Calculated properties

A Zn atom (bonded to 3 O; to 4 O without the defect; 2.83 Å from the defect) at interstitial H (charge -1; as a hydroxyl; nearest metals In at 2.5 Å, In at 2.5 Å, In at 2.7 Å, Zn at 2.8 Å and Zn at 2.8 Å) in amorphous InGaZnO4 cooled from the melt at 3 K/ps was studied in HSE06 on r2SCAN geometries (remark: such values missed their lab check; a learned potential made the glass; it may ionize in a larger cell; metals trap two of the electrons, and in HSE06 such forms are almost never as stable as charge +1; includes a lasting rearrangement of the glass), where its electric quadrupole interaction constant C_Q(⁶⁷Zn) equals 25.8 MHz. Within optB88-vdW//rev-vdW-DF2, the reaction RhO(EtCp)* → RhO* + (EtCp)* on Rh(211) (remark: the same calculation in rev-vdW-DF2 missed its lab check; a bond is so stretched that an adsorbate may be little more than its pieces; the saddle has no imaginary mode on a rigid slab; the barrier may be far too high, as the path may not begin at the reactant's lowest pose) is found to have an activation energy from the adsorbed reactant of 0.34 eV. The etch step (*Si)2(*SiH)Si(OH) + HCl(g) → (*Si)2(*SiH)SiCl + H2O(g) (HCl replacing OH) on Si(100)-(2×1) with one OH and one H on each dimer, all OH on the same side of the dimer row (lateral cell area of 1.18 nm²) was studied in ωB97M-V//r2SCAN+rVV10 with a CCSD(T) cluster correction (remark: r2SCAN+rVV10 missed its lab check on barriers), where its activation energy from the adsorbed state equals 0.65 eV, its transition-state energy relative to the separated reactants equals 0.23 eV and its reverse barrier from the adsorbed products equals 0.89 eV. Within r2SCAN+rVV10, a polar o-phase (Pca21) HfO2 (111) film with 4 layers of metal ions and vacuum on both sides (polar c axis, 45 Å² surface cell with 4 H2O adsorbed per face and 1 H⁺ moved from the P+ face to the P− face) (remark: not checked against measurements) is found to have a layer-resolved ECoN, cation layer 1 from the positive (P+) polar surface of 6.8, a layer-resolved ECoN, cation layer 2 from the positive (P+) polar surface of 6.8, a layer-resolved ECoN, cation layer 3 from the positive (P+) polar surface of 6.8 and a layer-resolved ECoN, cation layer 4 from the positive (P+) polar surface of 6.7.